First-principles data

Task: estimate the PET-OMat-S (machine-learned potential) result for tetragonal SrLaGaO4 (I4mm) ((110) biaxial strain, ε_∥ = +1.5%, ε_⊥ = 0).
Answer: energy relative to the unstrained structure 6.085 meV atom⁻¹ and mean biaxial stress (tension positive) 4.559 GPa

Q: What does LDA give for trigonal ordered In0.125Ga0.875P (P3m1) ((0001) biaxial strain, ε = +3%)?
A: The ε_⊥ (normal to the (0001) plane) is -1.115 %.

Task: estimate the GGA-PBE result for La2TiScO6 (R-3) (remark: doubtful).
Answer: density of states within about 0.2 eV of the Fermi energy 0.223 states/eV per atom and spin polarization near the Fermi level 92.12 %

Q: What does r²SCAN give for AlMoN2 (P-3m1) (on the lattice of VMoN2)?
A: The average nearest-neighbor distance is 2.070 angstrom and the ⟨d⟩ from the Al site to its 6 NNs is 2.016 angstrom.

In the lab, C (Fd-3m) shows a shear modulus of 535 GPa (diamond, isotropic average), a Young's modulus of 1000 GPa (diamond, 298 K), a C11 of 1076 GPa (diamond, single crystal, 298 K, adiabatic), a C12 of 124 GPa (cubic, single crystal), a C44 of 576 GPa (cubic, single crystal) and a Poisson's ratio of 0.07 (diamond, indenter).
Q: What does SevenNet-0 (machine-learned potential) give for C (Fd-3m)?
A: The arithmetic mean of the Voigt and Reuss shear moduli is 274.3 GPa, the Hill-averaged Young's modulus is 667.3 GPa, the elastic constant C11 is 642.4 GPa, the elastic constant C12 is 266.5 GPa, the elastic constant C44 is 353.5 GPa and the ν (Hill average) is 0.216.

Experiment gives unstrained SiC (3C, F-43m) a smallest direct gap of 6.0 eV (298 K).
Q: What does GFN1-xTB (tight binding) give for 4H-SiC (P63mc) (+1.6% uniaxial strain along [1-100])?
A: The computed minimum direct band gap is 3.085 eV.

Q: What does vdW-DF-cx give for PtCo3GeSi3 (Pm) (+1.2% biaxial strain in the (001) plane) (remark: doubtful: it includes the strain energy of another functional's geometry)?
A: The energy relative to the unstrained structure is 4.809 meV atom⁻¹.

Q: What does GGA-PBE give for hexagonal Ta2Nb2MoWN6 (P-6)?
A: The atomic volume is 11 A^3/atom.

Q: What does GLLB-SC give for GaAl2N2P (P21) (remark: doubtful)?
A: The reciprocal of the direction-averaged inverse hole effective mass is 0.565 m₀.

Task: estimate the rev-vdW-DF2 result for rhombohedral PbSiPSb (R3m) (remark: without LO-TO splitting).
Answer: highest phonon wavenumber at q = 0 (without LO–TO splitting) 496 cm-1

Q: What does EAM (force field) give for tetragonal Fe2CoNi (P4mm) (uniaxially strained by -0.75% along [100])?
A: The atomic volume is 11 A^3/atom.

Task: estimate the PET-OMat-S (machine-learned potential) result for rhombohedral Sb2FeGaO6 (R3) ((0001) biaxial strain, ε = -3%).
Answer: atomic volume 13 A^3/atom

Q: What does r²SCAN give for cubic Ba2RuTaO6 (Fm-3m) (uniaxially strained by +3% along [001])?
A: The density of states within about 0.2 eV of the Fermi energy is 0.277 states/eV per atom, the spin polarization near the Fermi level is -99.64 % and the largest local spin magnetic moment μ_spin is 0.776 Bohr magnetons.

Task: estimate the PET-OMAD-S (machine-learned potential) result for anti-CdI2-type Ti2O ((0001) biaxial strain, ε = -1.5%).
Answer: atomic volume 12 A^3/atom

Task: estimate the GFN1-xTB (tight binding) result for monoclinic Co3Ni5Si3Ge (Pm).
Answer: arithmetic mean of the Voigt and Reuss shear moduli 34.40 GPa, Hill-averaged Young's modulus 92.70 GPa, ν (Hill average) 0.347, speed of sound (longitudinal, polycrystalline) 4.402 km s⁻¹, shear sound speed (polycrystalline) 2.129 km s⁻¹ and Debye temperature from elastic wave velocities 316.2 K

Q: What does GGA-PBEsol give for orthorhombic RuFeCTe (Pmn2_1) (remark: not the ground state)?
A: The heat of formation is 0.4 eV atom⁻¹.